| Crystal | Space group | System | Functional | Result |
|---|---|---|---|---|
| Li2FeBO4 | C2221 | - | hybrid DFT (HSE06) | calculated electronic band gap 4.27 eV |
| Sr₃Pb₂MgO₈ | #6 | neutral Pb vacancy defect | DFT (r2SCAN) | change in total supercell magnetisation on introducing a vacancy 0.00 Bohr magnetons |
| SmNi₄Sn₂ | #140 | - | DFT (r2SCAN) | volume 16.2 Å^3/atom |
| Pb₅V₃O₁₂F | #176 | - | hybrid DFT (HSE06) | calculated minimum direct energy gap 4.25 eV |